Q: What does SevenNet-0 (machine-learned potential) give for FSeSm in R-3m?
A: The formation energy is -2.70 eV/atom.

Task: estimate the HSE06+D3(BJ) result for TiRe3S4Se4 in P3m1 (remark: doubtful: it includes the strain energy of another functional's geometry).
Answer: formation energy -0.51 eV/atom

Q: What does r2SCAN meta-GGA give for CuGaTe2 in I4/mcm?
A: The formation energy is 0.13 eV/atom.
Experimentally, CuGaTe2 (I-42d) has a formation enthalpy of -168.2 kJ/mol, or -0.4358 eV/atom.

Q: What does DFT-LDA give for GePb6Si5 in P3m1 (remark: doubtful: it includes the strain energy of another functional's geometry)?
A: The formation energy is 0.39 eV/atom.

Task: estimate the HSE06+D3(BJ) result for HfSTaTe3 in P3m1.
Answer: formation energy -0.82 eV/atom

Q: What does HSE06 hybrid DFT give for Se2Sr in C2/c (remark: doubtful: it includes the strain energy of another functional's geometry)?
A: The formation energy is -1.46 eV/atom.

Task: estimate the r²SCAN+rVV10 result for MnSbTi in P4/nmm (remark: doubtful: it includes the strain energy of another functional's geometry).
Answer: formation energy -0.25 eV/atom

Q: What does HSE06 hybrid DFT give for Bi2CaSn2 in P63/mmc?
A: The formation energy is -0.21 eV/atom.

Q: What does PET-MAD-S 1.6 (machine-learned potential) give for AgTaZn6 in P4/mmm?
A: The formation energy is -0.02 eV/atom.

Q: What does PET-OMat-S (machine-learned potential) give for ordered Sn0.25Ge0.75Se in I4/mmm?
A: The formation energy is -0.24 eV/atom.

Q: What does MS-B86bl give for Se3Sn2 in R-3m (remark: doubtful: it includes the strain energy of another functional's geometry)?
A: The formation energy is -0.27 eV/atom.

Task: estimate the r²SCAN+rVV10 result for ordered Zn0.5Hg0.5S0.25Se0.75 in R3m.
Answer: formation energy -0.52 eV/atom

Q: What does SevenNet-l3i5 (machine-learned potential) give for KLa5S8 in I-4?
A: The formation energy is -2.12 eV/atom.

Task: estimate the r2SCAN meta-GGA result for FI2La in R3m (remark: doubtful: it includes the strain energy of another functional's geometry).
Answer: formation energy -2.85 eV/atom

Task: estimate the rev-vdW-DF2 result for BiO12Sb7 in P1.
Answer: formation energy -1.44 eV/atom

Q: What does r2SCAN meta-GGA give for Cl4I2K2Te in I4/mmm?
A: The formation energy is -1.26 eV/atom.

Q: What does r2SCAN meta-GGA give for CrMnCo4Al2 in R-3m (remark: doubtful: it includes the strain energy of another functional's geometry)?
A: The formation energy is -0.30 eV/atom.

Q: What does RPA@r²SCAN give for BaSn in P63/mmc?
A: The formation energy is -0.54 eV/atom.

Q: What does r2SCAN meta-GGA give for Sn3ZnS4 in R-3m?
A: The formation energy is -0.43 eV/atom.

Task: estimate the HSE06 hybrid DFT result for BaIrPdSi2 in I-4m2 (remark: doubtful: it includes the strain energy of another functional's geometry).
Answer: formation energy -0.78 eV/atom

Task: estimate the DFT-LDA result for BiO6Sr3 in R-3.
Answer: formation energy -2.33 eV/atom

Task: estimate the PET-OMAD-S (machine-learned potential) result for AgBaIn6 in P4/mmm.
Answer: formation energy -0.25 eV/atom

Q: What does PET-OMAD-S (machine-learned potential) give for Si9C7 in P3m1 (remark: doubtful: it includes the strain energy of another functional's geometry)?
A: The formation energy is 0.44 eV/atom.

Task: estimate the rSCAN result for CHf2Se in P63/mmc.
Answer: formation energy -1.35 eV/atom